Relaxed structures from a DFT study of an ordered monolayer of the amine C6H7N (R-NH2 → RNH2*, R = phenyl) on bare wurtzite ZnO(10-10)

They can include metastable forms, forms that only their symmetry keeps from distorting, and reference structures, such as a clean host or a free molecule. Many lattices were held, and may come from another functional. Learned potentials proposed many of the starting structures, and made any amorphous part.

A slab (12 C, 14 H, 2 N, 24 O and 24 Zn atoms), relaxed in rev-vdW-DF2 with the first 24 atoms held:
76
Lattice="-6.4513 5.1962 0 -3.2257 -5.1962 0 0 0 36" pbc="T T F"
O -4.84 -3.225 1
O -8.066 1.972 1
O -4.84 1.972 1
Zn -8.07 0.163 1.344
Zn -4.844 0.163 1.344
Zn -1.618 0.163 1.344
Zn -3.227 -2.618 1.815
Zn -6.453 2.578 1.815
Zn -3.227 2.578 1.815
O -6.457 -0.655 1.964
O -3.231 -0.655 1.964
O -6.457 4.541 1.964
O -3.223 -3.256 3.765
O -6.449 1.941 3.765
O -3.223 1.941 3.765
Zn -6.452 -0.017 3.878
Zn -3.227 -0.017 3.878
Zn -6.452 5.179 3.878
Zn -4.836 -2.64 4.675
Zn -8.061 2.556 4.675
Zn -4.836 2.556 4.675
O -8.065 -0.666 4.758
O -4.839 -0.666 4.758
O -1.613 -0.666 4.758
O -4.819 -3.262 6.585
O -8.081 1.935 6.587
O -4.84 1.94 6.591
Zn -8.075 -0.049 6.663
Zn -4.84 -0.047 6.664
Zn -1.611 -0.049 6.663
Zn -6.473 2.547 7.53
Zn -3.201 2.543 7.528
Zn -3.226 -2.653 7.595
O -6.46 -0.668 7.611
O -3.224 -0.667 7.607
O -6.454 4.533 7.634
O -6.463 1.929 9.443
O -3.203 1.907 9.437
O -3.225 -3.255 9.499
Zn -6.427 -0.066 9.534
Zn -3.24 -0.098 9.534
Zn -6.473 5.149 9.556
Zn -4.821 2.711 10.065
Zn -4.856 -2.555 10.422
Zn -1.619 -2.568 10.416
O -8.067 -0.652 10.501
O -4.845 -0.653 10.471
O -1.624 -0.654 10.509
H -1.699 0.528 11.71
H -7.83 0.524 11.795
N -4.906 -3.713 12.182
N -7.637 1.501 12.15
H -6.613 1.598 12.196
H -4.04 0.154 12.308
H -3.997 -3.579 12.638
C -3.899 0.921 13.081
C -2.732 1.698 13.122
H -1.384 -1.297 13.264
C -8.203 1.783 13.438
C -1.767 -2.094 13.909
H -8.701 -0.278 13.86
H -5.782 0.494 14.037
C -4.894 1.133 14.042
C -5.82 -2.497 14.095
H -4.911 -1.89 14.112
C -8.727 0.752 14.23
C -6.826 -2.291 15.038
C -4.756 2.118 15.023
C -2.283 -1.812 15.175
C -2.796 -4.152 15.494
H -2.308 -0.776 15.526
H -6.7 -1.511 15.795
H -5.543 2.269 15.767
C -2.792 -2.841 15.973
H -3.199 -4.962 16.108
H -3.203 -2.617 16.96

A slab (12 C, 14 H, 2 N, 24 O and 24 Zn atoms), relaxed in rev-vdW-DF2 with the first 24 atoms held:
76
Lattice="9.677 0 0 0 5.1962 0 0 0 36" pbc="T T F"
O 1.611 1.972 1
O 4.837 1.972 1
O 8.062 1.972 1
Zn 1.607 0.163 1.344
Zn 4.833 0.163 1.344
Zn 8.059 0.163 1.344
Zn 3.224 2.578 1.815
Zn 6.45 2.578 1.815
Zn 9.676 2.578 1.815
O 3.22 4.541 1.964
O 6.446 4.541 1.964
O 9.671 4.541 1.964
O 0.003 1.941 3.765
O 3.228 1.941 3.765
O 6.454 1.941 3.765
Zn -0.001 5.179 3.878
Zn 3.225 5.179 3.878
Zn 6.45 5.179 3.878
Zn 1.616 2.556 4.675
Zn 4.841 2.556 4.675
Zn 8.067 2.556 4.675
O 1.612 4.53 4.758
O 4.838 4.53 4.758
O 8.064 4.53 4.758
O 1.609 1.936 6.588
O 4.872 1.934 6.586
O 8.043 1.931 6.587
Zn 1.61 5.147 6.661
Zn 4.855 5.146 6.666
Zn 8.051 5.143 6.663
Zn 3.252 2.547 7.505
Zn 9.651 2.533 7.534
Zn 6.46 2.54 7.616
O 3.229 4.53 7.599
O 6.454 4.53 7.642
O 9.671 4.52 7.605
O 3.251 1.923 9.413
O 9.656 1.909 9.449
O 6.467 1.939 9.519
Zn 3.227 5.132 9.525
Zn 9.668 5.107 9.526
Zn 6.46 5.131 9.566
Zn 1.623 2.71 10.046
Zn 4.824 2.653 10.399
Zn 8.069 2.615 10.459
O 1.611 4.54 10.462
O 8.071 4.53 10.521
O 4.829 4.56 10.491
H 8.376 0.477 11.708
H 4.711 0.555 11.699
N 4.742 1.522 12.141
N 8.543 1.42 12.179
H 9.558 1.573 12.249
H 2.459 0.118 12.462
H 5.662 1.633 12.581
C 3.729 1.756 13.117
C 2.597 0.932 13.185
H 6.839 4.866 13.247
C 7.944 1.51 13.471
C 7.049 0.52 13.904
H 4.76 3.463 13.941
C 3.884 2.812 14.025
H 8.94 3.356 13.978
C 1.661 1.146 14.2
H 0.8 0.476 14.282
C 8.24 2.587 14.317
C 2.939 3.02 15.027
C 1.828 2.178 15.128
C 6.449 0.62 15.161
H 5.743 5.046 15.482
C 7.663 2.66 15.584
H 3.068 3.846 15.73
H 1.092 2.328 15.921
C 6.759 1.683 16.01
H 7.911 3.5 16.237
H 6.294 1.754 16.996

A slab (12 C, 14 H, 2 N, 24 O and 24 Zn atoms), relaxed in rev-vdW-DF2 with the first 24 atoms held:
76
Lattice="-6.4513 5.1962 0 -3.2257 -5.1962 0 0 0 36" pbc="T T F"
O -4.84 -3.225 1
O -8.066 1.972 1
O -4.84 1.972 1
Zn -8.07 0.163 1.344
Zn -4.844 0.163 1.344
Zn -1.618 0.163 1.344
Zn -3.227 -2.618 1.815
Zn -6.453 2.578 1.815
Zn -3.227 2.578 1.815
O -6.457 -0.655 1.964
O -3.231 -0.655 1.964
O -6.457 4.541 1.964
O -3.223 -3.256 3.765
O -6.449 1.941 3.765
O -3.223 1.941 3.765
Zn -6.452 -0.017 3.878
Zn -3.227 -0.017 3.878
Zn -6.452 5.179 3.878
Zn -4.836 -2.64 4.675
Zn -8.061 2.556 4.675
Zn -4.836 2.556 4.675
O -8.065 -0.666 4.758
O -4.839 -0.666 4.758
O -1.613 -0.666 4.758
O -4.844 -3.25 6.593
O -8.042 1.934 6.582
O -4.864 1.933 6.585
Zn -8.063 -0.049 6.662
Zn -4.839 -0.05 6.667
Zn -1.611 -0.042 6.663
Zn -3.197 -2.647 7.521
Zn -3.261 2.548 7.529
O -6.452 -0.662 7.626
O -3.224 -0.661 7.622
Zn -6.455 2.54 7.606
O -6.45 4.527 7.606
O -3.199 -3.292 9.421
O -3.264 1.939 9.444
Zn -6.476 -0.039 9.54
O -6.468 1.948 9.512
Zn -6.465 5.087 9.53
Zn -3.165 -0.052 9.554
Zn -4.827 -2.482 9.999
Zn -1.631 -2.551 10.452
O -8.06 -0.67 10.497
O -4.825 -0.642 10.465
O -1.597 -0.642 10.518
Zn -4.857 2.608 10.469
H -8.337 0.462 11.653
H -4.699 0.512 11.728
H -6.005 -1.894 12.04
N -8.512 1.419 12.109
H -3.081 -3.689 12.216
N -4.734 1.46 12.218
H -5.617 1.469 12.746
C -5.87 -2.604 12.863
C -3.619 1.629 13.128
H -1.293 -1.511 13.301
H -3.969 -1.767 13.425
C -7.878 1.53 13.391
C -4.736 -2.504 13.675
H -7.843 -0.605 13.719
C -7.538 2.791 13.902
C -7.584 0.375 14.131
C -3.492 0.827 14.269
H -4.277 0.108 14.509
C -4.592 -3.328 14.793
C -2.376 0.951 15.099
C -6.927 2.888 15.155
H -3.702 -3.25 15.424
C -6.968 0.481 15.379
H -6.658 3.872 15.547
H -6.738 -0.427 15.945
C -6.644 1.737 15.898
H -2.292 0.316 15.984
H -6.156 1.82 16.871

A slab (6 C, 7 H, 1 N, 16 O and 16 Zn atoms), relaxed in rev-vdW-DF2 with the first 16 atoms held:
46
Lattice="6.4513 0 0 0 5.1962 0 0 0 36" pbc="T T F"
O 1.611 1.972 1
O 4.837 1.972 1
Zn 1.607 0.163 1.344
Zn 4.833 0.163 1.344
Zn 3.224 2.578 1.815
Zn 6.45 2.578 1.815
O 3.22 4.541 1.964
O 6.446 4.541 1.964
O 0.003 1.941 3.765
O 3.228 1.941 3.765
Zn 3.225 5.179 3.878
Zn 6.45 5.179 3.878
Zn 1.616 2.556 4.675
Zn 4.841 2.556 4.675
O 1.612 4.53 4.758
O 4.838 4.53 4.758
O 1.62 1.93 6.579
O 4.838 1.939 6.594
Zn 1.62 5.143 6.663
Zn 4.837 5.148 6.667
Zn 0.017 2.548 7.535
Zn 3.215 2.549 7.55
O 0.005 4.531 7.611
O 3.226 4.533 7.627
O 0.034 1.928 9.447
O 3.207 1.93 9.466
Zn 0.011 5.133 9.537
Zn 3.222 5.133 9.565
Zn 4.852 2.701 10.101
Zn 1.613 2.658 10.418
O 4.847 4.541 10.462
O 1.609 4.566 10.513
H 1.606 0.564 11.751
N 1.611 1.534 12.185
H 5.744 0.159 12.289
H 2.511 1.709 12.643
C 5.813 0.994 12.996
C 0.512 1.793 13.059
H 3.884 0.584 13.845
C 4.746 1.259 13.859
C 0.563 2.871 13.954
H 1.45 3.512 13.976
C 4.797 2.324 14.763
C 5.937 3.132 14.8
H 3.964 2.515 15.442
H 5.988 3.978 15.488

A slab (6 C, 7 H, 1 N, 16 O and 16 Zn atoms), relaxed in rev-vdW-DF2 with the first 16 atoms held:
46
Lattice="-3.2257 5.1962 0 -3.2257 -5.1962 0 0 0 36" pbc="T T F"
O -4.84 1.972 1
O -1.615 1.972 1
Zn -4.844 0.163 1.344
Zn -1.618 0.163 1.344
Zn -3.227 -2.618 1.815
Zn -3.227 2.578 1.815
O -3.231 -0.655 1.964
O -3.231 4.541 1.964
O -3.223 -3.255 3.765
O -3.223 1.941 3.765
Zn -3.227 -0.017 3.878
Zn -3.227 5.179 3.878
Zn -4.836 2.556 4.675
Zn -1.61 2.556 4.675
O -4.839 -0.666 4.758
O -1.613 -0.666 4.758
O -4.84 1.943 6.593
O -1.614 1.933 6.582
Zn -1.614 -0.053 6.664
Zn -4.844 -0.043 6.667
Zn -3.24 -2.651 7.548
Zn -3.215 2.558 7.539
O -3.227 -0.666 7.613
O -3.231 4.542 7.629
O -3.22 1.93 9.448
O -3.239 -3.262 9.467
Zn -3.254 -0.062 9.536
Zn -3.212 5.14 9.571
Zn -1.61 -2.48 10.132
Zn -4.851 -2.543 10.394
O -4.839 -0.647 10.475
O -1.628 -0.634 10.507
H -1.671 0.57 11.788
N -1.662 1.549 12.184
H -4.027 0.246 12.291
H -3.989 -3.463 12.641
C -3.937 1.096 12.982
C -2.763 1.861 13.035
H -5.893 0.784 13.814
C -5.009 1.43 13.816
H -5.004 -1.623 13.913
C -2.691 2.968 13.892
C -1.718 -2.665 14.673
C -3.777 3.302 14.699
H -2.56 -2.415 15.323
H -3.708 4.164 15.367

A slab (6 C, 7 H, 1 N, 16 O and 16 Zn atoms), relaxed in rev-vdW-DF2 with the first 16 atoms held:
46
Lattice="-3.2257 5.1962 0 -3.2257 -5.1962 0 0 0 36" pbc="T T F"
O -4.84 1.972 1
O -1.615 1.972 1
Zn -4.844 0.163 1.344
Zn -1.618 0.163 1.344
Zn -3.227 -2.618 1.815
Zn -3.227 2.578 1.815
O -3.231 -0.655 1.964
O -3.231 4.541 1.964
O -3.223 -3.255 3.765
O -3.223 1.941 3.765
Zn -3.227 -0.017 3.878
Zn -3.227 5.179 3.878
Zn -4.836 2.556 4.675
Zn -1.61 2.556 4.675
O -4.839 -0.666 4.758
O -1.613 -0.666 4.758
O -4.84 1.943 6.59
O -1.611 1.929 6.579
Zn -1.613 -0.056 6.668
Zn -4.841 -0.042 6.665
Zn -3.239 -2.643 7.538
Zn -3.211 2.557 7.53
O -3.228 -0.661 7.62
O -3.227 4.538 7.626
O -3.212 1.935 9.438
O -3.222 -3.265 9.453
Zn -3.271 -0.051 9.551
Zn -3.2 5.139 9.568
Zn -1.598 -2.458 10.096
Zn -4.825 -2.555 10.375
O -4.844 -0.655 10.492
O -1.629 -0.62 10.491
H -1.677 0.56 11.794
N -1.714 1.547 12.165
H -4.091 -3.445 12.707
H -2.527 3.969 12.812
C -2.911 1.854 12.899
H -3.621 -0.183 12.975
C -3.195 3.193 13.199
C -3.819 0.852 13.262
C -1.124 -1.674 13.905
C -4.975 1.194 13.971
H -1.346 -0.627 14.131
C -2.019 -2.672 14.302
H -5.66 0.405 14.29
H -2.916 -2.413 14.872

A slab (12 C, 14 H, 2 N, 40 O and 40 Zn atoms), relaxed in rev-vdW-DF2 with the first 40 atoms held:
108
Lattice="3.2257 10.3924 0 -6.4513 5.1962 0 0 0 36" pbc="T T F"
O -1.615 1.972 1
O -4.84 7.168 1
O -1.615 7.168 1
O 1.611 7.168 1
O -1.615 12.364 1
Zn -4.844 5.359 1.344
Zn -1.618 5.359 1.344
Zn 1.607 5.359 1.344
Zn -1.618 10.555 1.344
Zn 1.607 10.555 1.344
Zn -0.001 2.578 1.815
Zn -3.227 7.774 1.815
Zn -0.001 7.774 1.815
Zn -3.227 12.97 1.815
Zn -0.001 12.97 1.815
O -3.231 4.541 1.964
O -0.005 4.541 1.964
O -3.231 9.737 1.964
O -0.005 9.737 1.964
O -3.231 14.933 1.964
O 0.003 1.941 3.765
O -3.223 7.137 3.765
O 0.003 7.137 3.765
O -3.223 12.333 3.765
O 0.003 12.333 3.765
Zn -3.227 5.179 3.878
Zn -0.001 5.179 3.878
Zn -3.227 10.376 3.878
Zn -0.001 10.376 3.878
Zn -3.227 15.572 3.878
Zn -1.61 2.556 4.675
Zn -4.836 7.752 4.675
Zn -1.61 7.752 4.675
Zn 1.616 7.752 4.675
Zn -1.61 12.948 4.675
O -4.839 4.53 4.758
O -1.613 4.53 4.758
O -4.839 9.726 4.758
O -1.613 9.726 4.758
O 1.612 9.726 4.758
O -1.616 1.944 6.6
O -4.839 7.125 6.575
O -1.61 7.133 6.596
O 1.613 7.139 6.586
O -1.63 12.324 6.58
Zn -4.838 5.142 6.663
Zn -1.606 5.146 6.672
Zn -1.613 10.337 6.667
Zn 1.612 10.346 6.671
Zn -4.848 10.353 6.661
Zn 0.019 2.559 7.533
Zn -3.24 7.745 7.534
Zn 0.011 7.756 7.549
Zn -0.028 12.929 7.531
O -3.226 4.522 7.617
O 0.005 4.541 7.64
O -3.237 9.726 7.605
O -0.002 9.738 7.629
Zn -3.232 12.957 7.553
O -3.221 14.939 7.625
O 0.028 1.941 9.449
O -3.267 7.121 9.444
O -3.225 12.337 9.446
Zn -3.234 5.136 9.538
O 0.018 7.122 9.468
Zn -3.236 10.344 9.517
O -0.054 12.319 9.471
Zn 0.025 5.137 9.592
Zn 0.002 10.322 9.594
Zn -3.23 15.532 9.566
Zn -1.623 2.707 10.05
Zn -1.63 7.872 10.119
Zn -1.648 13.077 10.319
Zn -4.841 7.878 10.401
Zn 1.616 7.888 10.351
O -1.637 9.714 10.445
O -1.615 4.534 10.461
O -4.831 4.572 10.521
O -4.811 9.787 10.546
O 1.619 9.785 10.492
H -4.806 5.779 11.784
H -4.575 11.055 11.823
H -2.1 10.931 11.945
N -4.813 6.76 12.187
N 1.883 6.846 12.195
H -2.49 5.402 12.26
C -2.139 11.876 12.509
H -5.688 6.922 12.693
H 1.052 7.039 12.759
H -0.011 11.883 12.83
C -3.367 12.509 12.791
C -2.516 6.295 12.893
C -3.665 7.093 12.968
C -0.951 12.405 13.042
H -0.52 5.981 13.607
C -1.385 6.651 13.633
C -3.382 13.666 13.582
C -3.654 8.258 13.747
H -4.54 8.899 13.769
H 2.121 8.985 13.763
C -0.968 13.551 13.837
C -2.192 14.173 14.103
H -3.269 3.572 14.241
C -1.372 7.804 14.42
C -2.513 8.61 14.466
H -5.444 4.681 14.722
H -0.488 8.071 15.004
H -2.513 9.524 15.063

A slab (12 C, 14 H, 2 N, 40 O and 40 Zn atoms), relaxed in rev-vdW-DF2 with the first 40 atoms held:
108
Lattice="-12.9026 5.1962 0 -3.2257 -5.1962 0 0 0 36" pbc="T T F"
O -8.066 -3.225 1
O -4.84 -3.225 1
O -14.517 1.971 1
O -11.291 1.972 1
O -8.066 1.972 1
Zn -14.521 0.163 1.344
Zn -11.295 0.163 1.344
Zn -8.07 0.163 1.344
Zn -4.844 0.163 1.344
Zn -1.618 0.163 1.344
Zn -6.453 -2.618 1.815
Zn -3.227 -2.618 1.815
Zn -12.904 2.578 1.815
Zn -9.678 2.578 1.815
Zn -6.453 2.578 1.815
O -12.908 -0.656 1.964
O -9.682 -0.656 1.964
O -6.457 -0.656 1.964
O -3.231 -0.656 1.964
O -12.908 4.541 1.964
O -6.449 -3.256 3.765
O -3.223 -3.256 3.765
O -12.9 1.941 3.765
O -9.674 1.941 3.765
O -6.449 1.941 3.765
Zn -12.903 -0.017 3.878
Zn -9.678 -0.017 3.878
Zn -6.452 -0.017 3.878
Zn -3.227 -0.017 3.878
Zn -12.903 5.179 3.878
Zn -8.061 -2.64 4.675
Zn -4.836 -2.64 4.675
Zn -14.513 2.556 4.675
Zn -11.287 2.556 4.675
Zn -8.061 2.556 4.675
O -11.29 -0.666 4.758
O -8.065 -0.666 4.758
O -4.839 -0.666 4.758
O -1.613 -0.666 4.758
O -11.29 4.53 4.758
O -4.832 -3.247 6.591
O -14.532 1.93 6.578
O -11.287 1.941 6.595
O -8.051 1.93 6.579
O -4.831 1.945 6.596
Zn -14.513 -0.055 6.666
Zn -8.063 -0.056 6.666
Zn -11.282 -0.049 6.672
Zn -4.833 -0.042 6.67
Zn -1.617 -0.034 6.66
Zn -3.226 -2.613 7.548
Zn -12.926 2.536 7.52
Zn -9.651 2.558 7.525
Zn -6.439 -2.645 7.559
O -12.9 -0.656 7.624
O -9.669 -0.66 7.633
O -6.45 -0.659 7.624
O -3.216 -0.633 7.639
Zn -6.454 2.553 7.55
O -12.909 4.519 7.603
O -3.195 -3.242 9.439
O -9.645 1.922 9.435
O -6.442 -3.254 9.484
Zn -6.42 -0.049 9.549
O -12.953 1.92 9.457
O -6.454 1.947 9.466
Zn -12.894 5.163 9.504
Zn -12.885 -0.071 9.585
Zn -9.677 -0.067 9.578
Zn -3.226 -0.052 9.598
Zn -11.293 2.687 10.037
Zn -8.066 -2.474 10.182
Zn -1.623 -2.469 10.301
Zn -4.817 -2.545 10.352
Zn -8.07 2.682 10.376
O -11.303 4.511 10.439
O -11.28 -0.614 10.503
O -8.038 -0.62 10.53
O -4.835 -0.65 10.479
O -1.577 -0.586 10.525
H -4.505 -4.552 11.845
H -8.004 0.611 11.829
H -14.914 0.576 11.889
N -4.493 -3.563 12.207
N -8.015 1.6 12.194
H -5.672 0.269 12.287
C -14.958 1.509 12.476
H -12.824 1.561 12.748
H -8.878 1.78 12.712
H -5.317 -3.375 12.781
C -3.291 -3.091 12.797
C -5.693 1.202 12.863
C -6.849 1.991 12.919
C -13.77 2.053 12.994
H -3.672 0.964 13.522
C -4.542 1.627 13.535
C -10.055 -1.984 13.609
C -3.316 -1.964 13.631
H -10.944 -1.348 13.6
C -13.795 3.181 13.815
H -4.273 -1.489 13.868
C -2.126 -1.44 14.136
C -7.743 -2.362 14.235
H -12.869 3.61 14.202
C -8.895 -1.569 14.261
H -6.843 -2.037 14.763
H -8.887 -0.615 14.795
H -2.162 -0.567 14.793

A slab (12 C, 14 H, 2 N, 40 O and 40 Zn atoms), relaxed in rev-vdW-DF2 with the first 40 atoms held:
108
Lattice="3.2257 10.3924 0 -6.4513 5.1962 0 0 0 36" pbc="T T F"
O -1.615 1.972 1
O -4.84 7.168 1
O -1.615 7.168 1
O 1.611 7.168 1
O -1.615 12.364 1
Zn -4.844 5.359 1.344
Zn -1.618 5.359 1.344
Zn 1.607 5.359 1.344
Zn -1.618 10.555 1.344
Zn 1.607 10.555 1.344
Zn -0.001 2.578 1.815
Zn -3.227 7.774 1.815
Zn -0.001 7.774 1.815
Zn -3.227 12.97 1.815
Zn -0.001 12.97 1.815
O -3.231 4.541 1.964
O -0.005 4.541 1.964
O -3.231 9.737 1.964
O -0.005 9.737 1.964
O -3.231 14.933 1.964
O 0.003 1.941 3.765
O -3.223 7.137 3.765
O 0.003 7.137 3.765
O -3.223 12.333 3.765
O 0.003 12.333 3.765
Zn -3.227 5.179 3.878
Zn -0.001 5.179 3.878
Zn -3.227 10.376 3.878
Zn -0.001 10.376 3.878
Zn -3.227 15.572 3.878
Zn -1.61 2.556 4.675
Zn -4.836 7.752 4.675
Zn -1.61 7.752 4.675
Zn 1.616 7.752 4.675
Zn -1.61 12.948 4.675
O -4.839 4.53 4.758
O -1.613 4.53 4.758
O -4.839 9.726 4.758
O -1.613 9.726 4.758
O 1.612 9.726 4.758
O -1.609 1.935 6.586
O -4.831 7.134 6.586
O -1.625 7.138 6.596
O 1.604 7.128 6.58
O -1.602 12.33 6.591
Zn -4.82 5.151 6.659
Zn -1.628 5.154 6.67
Zn -4.837 10.34 6.664
Zn -1.62 10.341 6.67
Zn 1.6 10.341 6.666
Zn 0.008 2.557 7.538
Zn 0.001 7.755 7.545
Zn -3.237 12.933 7.521
Zn 0.017 12.945 7.543
O -0.005 4.537 7.603
Zn -3.236 7.747 7.568
O -3.232 9.731 7.633
O -0.009 9.737 7.626
O -3.215 14.916 7.58
O -3.23 4.537 7.658
O 0.011 1.939 9.433
O -0.003 7.114 9.444
O -3.209 12.315 9.433
Zn -0.016 5.122 9.528
O -3.24 7.146 9.5
O 0.015 12.319 9.481
Zn -3.236 15.539 9.481
Zn -3.212 5.161 9.609
Zn -3.224 10.324 9.575
Zn -0.011 10.32 9.589
Zn -1.609 13.146 10.089
Zn -1.595 7.914 10.188
Zn -1.586 2.664 10.282
Zn 1.624 7.823 10.34
Zn -4.857 7.87 10.383
O 1.633 9.715 10.393
O -1.607 4.537 10.485
O -4.868 4.583 10.525
O -4.857 9.776 10.507
O -1.622 9.761 10.52
H -5.13 5.825 11.813
H 1.542 5.782 11.769
H 2.048 10.936 11.822
H -0.826 5.55 12.219
N -5.151 6.803 12.204
N 1.581 6.767 12.16
C -1.132 1.421 12.492
H -3.989 12.112 12.658
C -0.749 6.453 12.838
H -4.323 6.976 12.779
H -0.032 11.779 12.819
C 0.098 2.008 12.85
C 0.448 7.176 12.923
C -2.317 1.877 13.092
H -2.744 6.234 13.579
C -1.854 6.871 13.586
C 0.505 8.342 13.699
H 1.427 8.932 13.723
C 0.12 3.043 13.793
C -2.292 2.908 14.031
H 1.072 3.516 14.056
C -1.066 3.48 14.382
C -1.8 8.021 14.375
C -0.613 8.761 14.416
H -3.217 3.261 14.494
H -2.665 8.336 14.964
H -0.555 9.672 15.017
H -1.03 4.289 15.114

A slab (12 C, 14 H, 2 N, 40 O and 40 Zn atoms), relaxed in rev-vdW-DF2 with the first 40 atoms held:
108
Lattice="3.2257 10.3924 0 -6.4513 5.1962 0 0 0 36" pbc="T T F"
O -1.615 1.972 1
O -4.84 7.168 1
O -1.615 7.168 1
O 1.611 7.168 1
O -1.615 12.364 1
Zn -4.844 5.359 1.344
Zn -1.618 5.359 1.344
Zn 1.607 5.359 1.344
Zn -1.618 10.555 1.344
Zn 1.607 10.555 1.344
Zn -0.001 2.578 1.815
Zn -3.227 7.774 1.815
Zn -0.001 7.774 1.815
Zn -3.227 12.97 1.815
Zn -0.001 12.97 1.815
O -3.231 4.541 1.964
O -0.005 4.541 1.964
O -3.231 9.737 1.964
O -0.005 9.737 1.964
O -3.231 14.933 1.964
O 0.003 1.941 3.765
O -3.223 7.137 3.765
O 0.003 7.137 3.765
O -3.223 12.333 3.765
O 0.003 12.333 3.765
Zn -3.227 5.179 3.878
Zn -0.001 5.179 3.878
Zn -3.227 10.376 3.878
Zn -0.001 10.376 3.878
Zn -3.227 15.572 3.878
Zn -1.61 2.556 4.675
Zn -4.836 7.752 4.675
Zn -1.61 7.752 4.675
Zn 1.616 7.752 4.675
Zn -1.61 12.948 4.675
O -4.839 4.53 4.758
O -1.613 4.53 4.758
O -4.839 9.726 4.758
O -1.613 9.726 4.758
O 1.612 9.726 4.758
O -1.598 1.934 6.603
Zn -4.844 5.17 6.65
O -4.839 7.146 6.588
O -1.642 7.133 6.58
O 1.591 7.146 6.602
O -1.607 12.32 6.576
Zn -1.614 5.15 6.659
Zn 1.6 5.153 6.67
Zn -1.606 10.334 6.662
Zn 1.617 10.338 6.665
Zn -3.215 12.923 7.525
Zn -0.004 12.927 7.541
Zn 0.021 2.571 7.571
O -3.244 4.518 7.594
O -0.014 4.548 7.625
Zn -0.049 7.724 7.561
Zn -3.238 7.782 7.57
O 0.006 9.715 7.621
O -3.224 9.763 7.612
O -3.21 14.913 7.623
Zn -3.132 5.201 9.45
O -3.214 7.155 9.438
O 0.033 1.915 9.479
O -0.085 7.108 9.49
Zn -0.02 10.308 9.547
Zn 3.166 10.35 9.514
O -3.216 12.327 9.45
O -0.043 12.313 9.457
Zn 0.012 5.102 9.608
Zn -3.242 10.295 9.569
Zn 1.569 7.871 10.064
Zn -1.617 2.636 10.162
O -1.643 4.483 10.435
Zn -1.633 12.963 10.414
O -4.811 4.56 10.478
Zn -4.813 7.792 10.505
Zn -1.665 7.851 10.463
O -4.835 9.715 10.461
O 1.614 9.708 10.462
O -1.61 9.769 10.522
H -4.724 5.14 11.308
H -1.578 10.959 11.835
H -2.032 5.786 11.866
N -4.518 6.764 12.233
N -1.603 11.95 12.214
H 0.74 10.626 12.317
C -2.077 6.734 12.423
H 0.06 6.753 12.721
H -2.466 12.092 12.747
H -5.311 7.091 12.796
C -3.348 7.269 12.797
C 0.722 11.558 12.89
C -0.885 7.243 12.986
C -0.438 12.339 12.957
H -0.472 0.945 13.543
C -1.356 1.588 13.568
C -3.66 3.152 13.67
H -4.557 3.779 13.688
C -3.341 8.341 13.727
C -0.907 8.311 13.878
H -4.296 8.788 14.019
C -2.152 8.845 14.244
C -1.345 2.788 14.281
C -2.502 3.571 14.323
H 0.016 8.718 14.295
H -0.444 3.116 14.802
H -2.502 4.522 14.859
H -2.19 9.678 14.953
